r²SCAN run on Hf3Au2B4 (hafnium gold boride) (space group P-3m1, No. 164) finished: atomic volume = 13.0 Å³/atom
r2SCAN+rVV10 run on KThCuPo3(041) surface (space group Cmcm, No. 63) (remark: may be polar) finished: surface formation energy = 0.42 J m-2